Calculated properties

| Compound | Symmetry | Case | Theory | Formation energy [eV] |
|---|---|---|---|---|
| GaInN2 | P3m1 | neutral N vacancy (next to 3 Ga and 1 In), 36-atom cell, from the pure elements | PBEsol | 2.57 |
| ordered Li3Sb0.5As0.5 | R-3m, rhombohedral | neutral Sb-site vacancy (V_Sb), 32-atom supercell, elemental reference states | AM05 | 3.61 |
| CuAg2Co | Cm, monoclinic | neutral Cu-site vacancy (V_Cu) (next to 5 Ag, 2 Co and 5 Cu), 24-atom supercell, elemental reference states | PBEsol | 1.12 |
| AlNbTiC | P-3m1, trigonal | neutral Ti-site vacancy (V_Ti), 32-atom supercell, elemental reference states | r2SCAN | 5.92 |